DFT results

formula  symmetry  case  functional  remark  result  measured
(010) monoclinic InGaSb2 surface  Cm  11.4 Å thick film  DFT (PBEsol)  -  surface energy 0.39 J/m²  -
monoclinic SnGeSe2  P21/m  2D slab, 2L  HSE06@PBE  -  electron affinity 3.84 eV  -
(110) zinc-blende GaN surface  F-43m  6.4 Å thick film  DFT (PBEsol)  -  ionization energy 5.73 eV  GaN (P63mc): ionisation energy 7.5 eV (p-type; sum of electron affinity and band gap)
monoclinic AlB5N6  Cm  -  DFT (LDA)  -  calculated widest gap near the Fermi level 2.170 eV; calculated gap between filled and empty levels 2.170 eV  -
(11-20) rhombohedral GeSb2Se4 surface  R-3m  5.8 Å thick film  DFT (PBEsol)  -  mean distance to the nearest neighbour 2.504 Å; distance between the film's outermost nuclei 4.457 Å; shortest distance between two atoms 2.317 Å  -
InTaS2Se2  Pm  sheet, 2 layers  vdW-DF-cx  doubtful: the gap is so narrow that the bands may be crossed or inverted  calculated smallest direct gap 0.098 eV  -
tetragonal CuMnSb  I-4m2  Cd_Sb center, on 1 of 8 sublattice sites  DFT (PBEsol)  -  density of states within about 0.4 eV of the Fermi level 0.419 states/eV per atom; net spin moment of the cell 0.079 μB; largest spin moment on one atom 3.816 μB  -
monoclinic TaVNb2O10  Cm  -  MACE-MPA-0+D3(BJ) (machine-learned potential)  -  volume 13.7 Å³ per atom  -